DFT results

Task: estimate the GGA-PBEsol result for LaNi2Sn2 [P4/nmm] (r2SCAN structure).
Answer: Sharvin conductance per unit area through the (001) plane 0.457 ×10¹⁵ S/m², Sharvin conductance per unit area through the (100) plane 0.620 ×10¹⁵ S/m², Sharvin conductance per unit area through the (110) plane 0.635 ×10¹⁵ S/m², Sharvin conductance per unit area through the (101) plane 0.615 ×10¹⁵ S/m² and Sharvin conductance per unit area through the (111) plane 0.626 ×10¹⁵ S/m²

Task: estimate the GGA-PBEsol result for InNi2Y2 [Cmmm, No. 65] (r2SCAN structure, axes c < a < b).
Answer: Sharvin conductance per unit area through the (001) plane 0.510 ×10¹⁵ S/m², Sharvin conductance per unit area through the (100) plane 0.588 ×10¹⁵ S/m², Sharvin conductance per unit area through the (010) plane 0.292 ×10¹⁵ S/m², Sharvin conductance per unit area through the (110) plane 0.586 ×10¹⁵ S/m², Sharvin conductance per unit area through the (101) plane 0.628 ×10¹⁵ S/m² and Sharvin conductance per unit area through the (011) plane 0.510 ×10¹⁵ S/m²